According to HSE03, the (110) surface of rock-salt ZnO (Fm-3m) (7.6 Å film) has a theoretical minimum direct energy gap of 1.023 eV. In the lab, bulk ZnO (P63mc) shows a band gap of 3.2 eV (bulk).

At the DFT-PBEsol level, the (11-20) face of ordered GaP0.2As0.6Sb0.2 (R3m) (6.1 Å thin film) (remark: doubtful: the gap is so narrow that the bands may be crossed or inverted) shows a theoretical minimum direct energy gap of 0.295 eV.

According to DFT-HSE06, the (001) face of As2La (P21/c) (20.3 Å thin film) has a theoretical minimum direct energy gap of 0.903 eV.

According to HSE12s, Hf2S6Sn (P-31m) has a theoretical minimum direct energy gap of 1.928 eV and an orientationally averaged effective hole mass (harmonic average) of 0.858 m_0.

At the DFT-PBEsol level, the (010) face of CdMg2Te3 (Cc) (20.5 Å thin film) shows a theoretical minimum direct energy gap of 1.930 eV.

At the DFT-r2SCAN level, the (100) face of ordered Ga0.2Al0.8P0.4As0.6 (I-4m2) (4.0 Å thin film) shows a theoretical minimum direct energy gap of 2.381 eV.

At the DFT-r2SCAN level, the (11-20) surface of KBiSeTe (R3m) (10.9 Å film) shows a theoretical minimum direct energy gap of 1.404 eV.

At the DFT-HSE06 level, the (100) face of CdKNaS4Sn (I-4) (13.9 Å thin film) shows a theoretical minimum direct energy gap of 2.935 eV.